First-principles data

PBEsol gives ZrIrCoAl [F-43m] (-1.2% biaxial strain in the (001) plane) a lowest optical phonon frequency at Γ (imaginary shown as negative) of 159.9 1/cm.
r²SCAN predicts that MgGa2SiSb4 [I-42m] has an enthalpy of formation of -0.17 eV/atom.
SevenNet-l3i5 (machine-learned potential) gives Y2HfIn2 [Immm] (remark: doubtful: it relaxed to a cell whose proportions differ from the given one's by over 8%) a bulk modulus K of 67 GPa.
PBEsol gives La4Cu3Ge [Pmm2] (+1.6% biaxial strain in the (001) plane) a unit cell dimension a of 4.215 Å, a b-axis lattice constant of 4.360 Å, a lattice constant c of 10.54 Å, a volumetric mass density of 7.017 g/cm³, a mean nearest-neighbour distance of 2.784 Å and a shortest La–neighbor distance in the first coordination shell of 2.982 Å.
r²SCAN predicts that Zr3MoAu2 [P4/mmm] has a volumetric mass density of 10.86 g/cm³, a mean nearest-neighbour distance of 2.912 Å, a unit cell dimension a of 3.354 Å, a lattice constant c of 10.38 Å and an average distance from the Au site to its 14 nearest neighbors of 3.162 Å.
TPSS predicts that WMoO4 [Cmmm] (remark: doubtful: it includes the strain energy of another functional's geometry) has an enthalpy of formation of -1.86 eV/atom.
PBEsol gives SnPbAuI7 [P1] (remark: without LO-TO splitting) a highest-frequency Γ mode without LO–TO splitting of 187 1/cm.
PET-OMAD-S (machine-learned potential) gives LaMo2Ga2C [P4/mmm] (on the lattice of LaMo2Si2C) (remark: without LO-TO splitting) a highest-frequency Γ mode without LO–TO splitting of 582 1/cm.
MACE-MPA-0 (machine-learned potential) predicts that CdHgZn2S4 [R3m] has an elastic constant C44 of 18.56 GPa, a Hill-averaged Poisson ratio of 0.332, a polycrystalline P-wave velocity of 4.102 km/s, a shear sound speed (polycrystalline) of 2.057 km/s and a Θ_D (elastic) of 240.4 K.
PBEsol predicts that HfCuAl2 [P4/mmm] has an enthalpy of formation of -0.37 eV/atom.
r²SCAN predicts that Fr2PdH6 [Fm-3m] (at 4 GPa) (remark: without LO-TO splitting) has a highest-frequency Γ mode without LO–TO splitting of 2004 1/cm.
r²SCAN predicts that YScInN3 [P3m1] (-1% biaxial strain in the (0001) plane) has an out-of-plane strain ε_⊥ for the (0001) orientation of 0.524 %.
HISS predicts that Rb5CuO2Te [P4/mmm] has an elastic constant C33 of 42.02 GPa, an elastic constant C44 of 6.47 GPa, a Hill-averaged Poisson ratio of 0.317, a polycrystalline P-wave velocity of 3.096 km/s, a shear sound speed (polycrystalline) of 1.602 km/s and a Θ_D (elastic) of 167.2 K.
PBEsol gives Li2SiTe3 [Cc] a lowest optical phonon frequency at Γ (imaginary shown as negative) of 32.07 1/cm, an average electronic part of the relative permittivity of 7.151 and a long-wavelength index of refraction (isotropic average) of 2.674.
HSE06 gives LuAl [Pm-3m] (+1.6% uniaxial strain along [001]) (remark: without LO-TO splitting) a highest-frequency Γ mode without LO–TO splitting of 231 1/cm.
PBEsol gives Hf2NbC3 [P-3m1] (+1.6% uniaxial strain along [0001]) (remark: without LO-TO splitting) a highest-frequency Γ mode without LO–TO splitting of 636 1/cm.